Calculated properties

monoclinic LaTaN2O [P21/m] by r2SCAN+D3(BJ)-ATM -> harmonic mean of the directional hole effective masses 1.032 mₑ
monoclinic In2PAs [Cm], Se substituting for P (site 1 of 4), 1 in 8 by DFT-LDA (remark: doubtful: it includes the strain energy of another functional's geometry) -> substitution energy E_sub 0.03 eV
rhombohedral Rh-Cu compound RhCu5 [R32], (10-10) facet, 3.8 Å film by HSE12 -> calculated bandgap 0.00 eV
L12 MgPt3 by HSE -> average DOS within approximately ±0.2 eV of the Fermi level 0.695 states/eV per atom, mean Fermi velocity ⟨vF⟩ 5.494 10⁵ m/s
tetragonal cadmium mercury zinc selenide (Cd2HgZnSe4) [P-4m2], neutral Zn vacancy, 32-atom cell, from the pure elements by PET-OMAD-S+D3(BJ) (machine-learned potential) -> formation energy 2.99 eV
stannite-type Cu2CdSnS4, Mo substituting for Sn, 1 in 5 by r²SCAN -> substitution energy E_sub 0.24 eV
hexagonal zirconium niobium tungsten nitride (ZrNbW2N4) [P-6m2] by GGA-PBEsol -> lowest q = 0 optical phonon frequency ν_opt (minus sign if imaginary) 80.70 1/cm
alpha-cristobalite GeO2 [P41212], Sb substituting for Ge, 1 in 8 by OFR2 (remark: doubtful: it includes the strain energy of another functional's geometry) -> substitution energy E_sub 2.28 eV
tetragonal Mo-Ir compound MoIr [P4/mmm], (110) facet, 5.8 Å film by GGA-PBEsol -> WF 4.77 eV
Pt3S2Se4, Cl substituting for Se (site 1 of 2) in a sheet, 1 in 12 by DFT-LDA (remark: doubtful: it includes the strain energy of another functional's geometry) -> substitution energy E_sub 0.26 eV
hexagonal Sc2GeTe [P63/mmc] by HSE -> calculated bandgap 0.00 eV
Ba5RhAu2 [Pbam] by r²SCAN -> cell volume per atom 37.3 Å^3/atom
tetragonal Hg2SSe [I-42d], (110) facet, 10.6 Å film by PET-OMAD-S (machine-learned potential) -> surface energy 0.20 J/m^2
tetragonal Ni-Cu-Zn compound Ni4Cu4Zn [I4/mmm], (001) facet, 7.1 Å film by DFT-LDA (remark: doubtful: it includes the strain energy of another functional's geometry) -> surface energy 2.37 J/m^2
monoclinic CuAsO2 [C2] by MACE-MPA-0 (machine-learned potential) -> cell volume per atom 16.0 Å^3/atom
monoclinic AgFeS2O8 [C2/m] by r²SCAN (remark: not the ground state) -> unit-cell edge length a 8.089 Å, unit-cell parameter b 5.210 Å, unit-cell parameter c 7.260 Å